DFT (PBEsol) run on Ta5Rh in Cmmm, #65, +3% [100] uniaxial strain (remark: doubtful: the average over energy may be far from the value at the Fermi level itself, and can even change the other way) finished: electronic density of states near the Fermi level (within about 0.2 eV) = 0.694 states/eV per atom
HSE06 hybrid DFT run on Mo5Ru2 in C2/m, #12 finished: electronic density of states near the Fermi level (within about 0.2 eV) = 0.621 states/eV per atom
DFT (PBEsol) run on NiCu3Al4 in Cmmm, #65 finished: electronic density of states near the Fermi level (within about 0.2 eV) = 0.183 states/eV per atom
DFT (PBEsol) run on TaAl2 in P6422, #181 finished: electronic density of states near the Fermi level (within about 0.2 eV) = 0.686 states/eV per atom
GAM run on Nb5W4Co in P4/mmm, #123, (100) plane strained biaxially by +3%, remaining dimensions unchanged (remark: not the ground state; doubtful) finished: electronic density of states near the Fermi level (within about 0.2 eV) = 0.853 states/eV per atom
DFT (PBEsol) run on MgCuZn2O4 in I-42m, #121, P = 6 GPa finished: electronic density of states near the Fermi level (within about 0.2 eV) = 0.614 states/eV per atom, electron spin polarization in an energy window around EF = -94.44 %, largest on-site spin moment = 0.558 μ_B
r2SCAN meta-GGA run on ZrPtSe2Te2 in P-3m1, #164 finished: electronic density of states near the Fermi level (within about 0.2 eV) = 0.268 states/eV per atom
TPSS run on TaB in Fm-3m, #225, at the lattice parameters of TaC finished: electronic density of states near the Fermi level (within about 0.2 eV) = 0.172 states/eV per atom, mean carrier speed at the Fermi energy = 6.693 10⁵ m/s